Calculated properties

At the PET-OMat-S (machine-learned potential) level, a Br_i⁰ center in KInBr2 (P-3m1) (36-atom simulation cell, with respect to the elemental phases) shows a formation energy of -0.45 eV.
According to optB88-vdW, a neutral Hf interstitial in HfGe2 (Cmcm) (30-atom cell, Ge-rich) (remark: doubtful: it includes the strain energy of another functional's geometry) has a formation energy of 6.08 eV.
At the PBEsol level, a neutral Ge vacancy (site 6 of 6) in Ge2SeTe (P3m1) (36-atom cell, from the pure elements) shows a formation energy of 0.54 eV.
At the SevenNet-0 (machine-learned potential) level, an O_i⁰ center in Al2NP (R3m) (-1.5% biaxial strain in the (0001) plane of the ordered structure, 28-atom supercell, referenced to the pure elements) shows a formation energy of -2.31 eV.
At the PBE level, a S_Pb⁰ center in B1 lead sulfide (Pb-rich environment, 32 atoms per supercell) shows a formation energy of 4.05 eV.
At the PBE level, a neutral N vacancy (site 2 of 8) in GeSi5N8 (Pm) (28-atom cell, from the pure elements) shows a formation energy of 4.98 eV.
According to PBE+D3(BJ), a V_Sn⁰ center (site 1 of 2) in ordered Sn0.5Ge0.25Si0.25O2 (Cmm2) (24-atom simulation cell, with respect to the elemental phases) (remark: doubtful: it includes the strain energy of another functional's geometry) has a formation energy of 9.85 eV.
At the MACE-MPA-0 (machine-learned potential) level, a neutral Pt vacancy in BaSrPt2As2 (P-3m1) (24-atom cell, from the pure elements) shows a formation energy of 1.11 eV.
At the PBEsol level, a V_Te⁰ center in cubic zinc telluride (Te-rich environment, 32 atoms per supercell) shows a formation energy of 3.16 eV.
According to PBEsol, a V_Sn⁰ center (site 2 of 4) in SnC (tin carbide) (R3m) (C-rich environment, 32 atoms per supercell) has a formation energy of 3.94 eV.
At the PBE level, a V_Hf⁰ center in t-hafnium oxide (O-rich environment, 48 atoms per supercell) (remark: doubtful: it includes the strain energy of another functional's geometry) shows a formation energy of 5.54 eV.
At the AM05 level, a neutral H interstitial in Na3HfF8 (Cmcm) (24-atom cell, from the pure elements) (remark: doubtful: it includes the strain energy of another functional's geometry) shows a formation energy of -3.88 eV.